Computed values

* tetragonal TiAl(101) contact on trigonal Ba5Nb4O15(0001): r2SCAN+rVV10 with HSE06 band edges (remark: this method failed a lab check: a barrier's change between two metals on one substrate) electron barrier 0.475 eV, hole barrier 3.63 eV
* orthorhombic GeSe(100)/rhombohedral ZrCl2(0001) heterostructure: r2SCAN+rVV10 with HSE06 band edges valence offset (film less substrate) -0.420 eV, conduction offset (film less substrate) -0.456 eV
* orthorhombic YScO3(100)/tetragonal AgGaS2(110) heterostructure: r2SCAN+rVV10 with HSE06 band edges valence offset (film less substrate) -1.83 eV, conduction offset (film less substrate) 2.20 eV
* hexagonal Ta3AlC2(0001) contact on tetragonal HfO2(101): r2SCAN+rVV10 with HSE06 band edges (remark: this method failed a lab check: a barrier's change between two metals on one substrate) electron barrier 1.82 eV, hole barrier 4.48 eV
* monolayer MoSeS stacked on monolayer PtSeTe: r2SCAN+rVV10 binding energy 16.3 meV/Å², spacing 3.54 Å, interface dipole 0.196 eV
* orthorhombic Cu2ZnSiS4(010) covered by hexagonal LaSeF(0001): r2SCAN+rVV10 work of separation 0.205 J/m², shortest distance across 2.93 Å, interface dipole 0.112 eV
* orthorhombic SrGd2O4(100)/hexagonal Al5C3N(0001) heterostructure: r2SCAN+rVV10 with HSE06 band edges (remark: 4f levels left out) valence offset (film less substrate) -1.64 eV, conduction offset (film less substrate) 1.15 eV
* P63/mmc Pr(0001) on I4/mmm BaO2(001): r2SCAN+rVV10 (remark: this method failed a lab check: work of separation) work of separation 6.41 J/m²
* P-3m1 La2O3(0001) on Fd-3m Ge(111): r2SCAN+rVV10 with HSE06 band edges valence offset (film less substrate) -4.03 eV, conduction offset (film less substrate) 0.573 eV
* Fm-3m Mg2Si(110) on P42/mnm TiO2(110): r2SCAN+rVV10 work of separation 1.71 J/m², shortest distance across 2.05 Å, interface dipole -0.812 eV
* Hf3Au/a-HfSiO4 interface: r2SCAN meta-GGA (remark: a learned potential made the glass) work function of the parted electrode 3.58 eV, unrelaxed work of separation 2.42 J/m²
* monolayer MoTeS stacked on monolayer WSi2N4: r2SCAN+rVV10 with HSE06 band edges (remark: this method failed a lab check: barrier for holes) hole barrier from the lower sheet into the upper 0.581 eV
* cubic Al(111) covered by hexagonal LaGa2(0001), coincidence cell 2: r2SCAN+rVV10 work of separation 2.13 J/m², shortest distance across 3.07 Å, contact potential -0.707 eV
* cubic Gd2O3(110) covered by tetragonal TaAs(103): r2SCAN+rVV10 (remark: this method failed a lab check: work of separation) work of separation 1.29 J/m²
* PdSe2 on SnS: r2SCAN+rVV10 binding energy 18.7 meV/Å², spacing 3.15 Å, interface dipole 0.192 eV
* cubic ThTe(110) covered by cubic TaN(100): r2SCAN+rVV10 work of separation 1.82 J/m², shortest distance across 2.27 Å, contact potential 0.556 eV
* Cr(110)/W2C(111): r2SCAN+rVV10 work of separation 3.97 J/m², work of adhesion (at most twice the metal's surface energy) 3.97 J/m², contact angle 74.6 degrees, spacing 1.22 Å
* P212121 GeF2(011) on F-43m AgI(110): r2SCAN+rVV10 work of separation 0.169 J/m², shortest distance across 2.61 Å, interface dipole -0.470 eV
* orthorhombic SrIn2O4(100) covered by cubic Ag(100): r2SCAN+rVV10 shortest distance across 2.20 Å, interface dipole -0.549 eV
* P63/mmc Mg(0001) on P-3m1 SrZn2As2(0001): r2SCAN+rVV10 (remark: this method failed a lab check: work of separation) work of separation 0.905 J/m²
* cubic GaP(110)/cubic RuS2(100) heterostructure, coincidence cell 2: r2SCAN+rVV10 with HSE06 band edges valence offset (film less substrate) 0.639 eV, conduction offset (film less substrate) 1.10 eV
* interface of Ga0.75In0.25N with In0.0625Al0.3125Ga0.625N on GaN(10−10): HSE06 + spin-orbit coupling electron barrier from the first layer into the second 0.748 eV, calculated first layer's gap 2.43 eV, calculated second layer's gap 3.43 eV
* rhombohedral PtCoO2(0001) contact on rhombohedral MgTiO3(0001), coincidence cell 3: r2SCAN+rVV10 with HSE06 band edges (remark: this method failed a lab check: a barrier's change between two metals on one substrate) electron barrier 0.560 eV, hole barrier 4.71 eV
* P63/mmc Ti2AlC(0001) on P4/nmm NaMgAs(001): r2SCAN+rVV10 shortest distance across 2.65 Å, interface dipole 3.53 eV